Calculated properties

Task: estimate the transition-state theory on rev-vdW-DF2//r2SCAN+rVV10 result for the reaction AlMe2(OiPr) → AlC4H10O* + CH3* (AlMe2(OiPr) = isopropoxodimethylaluminium) at a full inhibitor layer of butanethiol (bound by BuSH → C4H9S* + ½ H2; 6.1 per nm²), less one molecule per cell, on clean W(110) (cell footprint 1.48 nm², gas pressure set to 10 Pa) (remark: not checked against measurements; from a constrained structure, not a true saddle; the inhibitors move aside, over an unknown barrier; the reference layer relaxed to a lower form; the top may be a constrained point on the way into the layer; with estimated vibrations).
Answer: common logarithm of the forward reaction rate coefficient (per second, from the adsorbed state) at 250 °C -0.6

Q: What does transition-state theory on HSE06-D3(BJ)//r2SCAN+rVV10 give for the reaction Ru(PhEt)(Et-chd) → Ru(PhEt)* + Et-chd (Ru(PhEt)(Et-chd) = (1-ethyl-1,4-cyclohexadiene)(ethylbenzene)ruthenium) on amorphous SiO2 with 4.1 F per nm² (1.45 nm² cell, gas at 10 Pa) (remark: r2SCAN+rVV10 missed its lab check on sticking probabilities; a higher saddle may lie on the way; a lower path may exist; a structure isn't fully relaxed; an unconfirmed saddle; an upper limit; crowded by its periodic images; one patch of a glass that a learned potential made; the slab has a lower form)?
A: The log10 of the site-normalised net rate (s⁻¹) at 150 °C, parallel reactions not considered is -26.3, the log10 of the site-normalised net rate (s⁻¹) at 250 °C, parallel reactions not considered is -20.2, the log10 of the site-normalised net rate (s⁻¹) at 350 °C, parallel reactions not considered is -16.1 and the log10 of the site-normalised net rate (s⁻¹) at 450 °C, parallel reactions not considered is -13.1.